Task: estimate the PBEsol result for Hf3Ru2Pd in P4/mmm.
Answer: elastic stiffness c33 230.5 GPa, elastic stiffness c44 73.95 GPa, direction-averaged Drude plasma frequency 4.771 eV, in-plane Drude plasma frequency 4.489 eV, Drude plasma energy ħω_p along the c axis 5.290 eV and directionally averaged resistivity–mean free path product 11.13 10⁻¹⁶ Ω m²

Task: estimate the WC result for BaSrFe2O6 (barium strontium iron oxide) in No. 225.
Answer: density of states N(E) averaged over approximately E_F ± 0.2 eV 0.225 states/eV per atom, spin polarisation in the vicinity of the Fermi level -28.43 % and largest local spin magnetic moment μ_spin 2.779 Bohr magnetons

Q: What does HSE06 give for intermetallic Co7In in No. 225 (remark: doubtful: the cell isn't fully relaxed; without LO-TO splitting)?
A: The maximum zone-center phonon frequency (no LO-TO splitting) is 312 cm⁻¹.

Task: estimate the r2SCAN result for Mo1 O6 Rb1 Se1 in No. 149 (+3% [11-20] uniaxial strain).
Answer: density of states N(E) averaged over approximately E_F ± 0.2 eV 0.189 states/eV per atom, energy relative to the unstrained structure 4.097 meV/atom and uniaxial stress (tension positive) 3.261 GPa